DFT results

ωB97M-V//r2SCAN+rVV10 gives bis(cyclopentadienyl)ruthenium adsorbed on a full inhibitor layer of acetic acid (bound by AcOH + OH* → C2H3O2* + H2O; 0.7 per nm²) on methylated amorphous SiO2 (a model of SiOCH), with 2.8 Si-CH3 and 1.4 OH per nm² (1.45 nm² cell) (remark: not checked against measurements; one patch of a glass that a learned potential made; the slab may have a lower form) a molecular adsorption energy (negative if bound) of -0.63 eV.